DFT results

| compound | space group | functional | result |
|---|---|---|---|
| orthorhombic SrFeHf2N4 | Cmcm | DFT-r2SCAN | size of the spin moment per iron atom with spin-orbit interaction included 2.73 μ_B |
| monoclinic TlCu(SeO4)(OH) | P21/m | DFT-r2SCAN | size of the spin moment per copper atom with spin-orbit interaction included 0.69 μ_B |
| SrPuV2O8 | I-4m2 | DFT-r2SCAN | size of the spin moment per plutonium atom with spin-orbit interaction included 3.43 μ_B; spin contribution to the total magnetic moment with SOC 3.84 μB per formula unit |
| VWMoRu | F-43m | DFT-r2SCAN | size of the spin moment per vanadium atom with spin-orbit interaction included 0.56 μ_B; spin contribution to the total magnetic moment with SOC 0.51 μB per formula unit |
| orthorhombic KZnPuS3 | Cmcm | r2SCAN+rVV10 | size of the spin moment per plutonium atom with spin-orbit interaction included 4.56 μ_B; spin contribution to the total magnetic moment with SOC 4.85 μB per formula unit |
| cubic U6Co12Ge4C | Im-3m | DFT-r2SCAN | size of the spin moment per uranium atom with spin-orbit interaction included 1.35 μ_B; size of the spin moment per cobalt atom with spin-orbit interaction included 1.26 μ_B; spin contribution to the total magnetic moment with SOC 2.61 μB per formula unit |
| orthorhombic CoPa2ZrS5 | Cmc21 | DFT-r2SCAN | size of the spin moment per protactinium atom with spin-orbit interaction included 0.54 μ_B |
| CrSbI6 | C2 | r2SCAN+U+rVV10 | size of the spin moment per chromium atom with spin-orbit interaction included 3.20 μ_B; spin contribution to the total magnetic moment with SOC 3.03 μB per formula unit |